Computed values

amorphous SiO2 with 4.1 OH per nm², gain peak (mostly the umbrella of CH3 bonded to Si) in the infrared difference spectrum (after less before, reacting groups only, field normal to the surface, 20 cm-1 line width) of the step O-H* + O-SiMe2(NMe2)* → (O)2SiMe2* + HNMe2 (earlier: SiMe2(NMe2)2 binds at O-H and loses NMe2 as HNMe2), 1.5 nm² cell
functional: r2SCAN+rVV10
remark: not checked against measurements; one small patch, and a learned potential made the glass; the product may have lower forms
infrared intensity gained (per cell, as that of one line of the same height): 9.0 km/mol

(2×1)-reconstructed Si(100) surface with each dimer atom capped by a single H, gain peak (mostly the C-H stretch of CH2 bonded to C and N) in the infrared difference spectrum (after less before, reacting groups only, field normal to the surface, 20 cm-1 line width) of the step Si-H* + Hf(NEtMe)4 → Si-Hf(NEtMe)3* + HNEtMe, supercell cross-section 1.2 nm²
functional: r2SCAN+rVV10
remark: not checked against measurements; this method's intensities are noisy on Si and Ge, and weak ones by twofold or more; the product may have lower forms
infrared intensity gained (per cell, as that of one line of the same height): 52 km/mol

clean β-Si3N4(0001) surface, gain peak (mostly the C-H stretch of CH3 bonded to N) in the infrared difference spectrum (after less before, reacting groups only, field normal to the surface, 20 cm-1 line width) of the step Hf(NEtMe)4 → Hf(NEtMe)3* + NEtMe*, supercell cross-section 1.5 nm²
functional: r2SCAN+rVV10
remark: not checked against measurements; the product may have lower forms
infrared intensity gained (per cell, as that of one line of the same height): 17 km/mol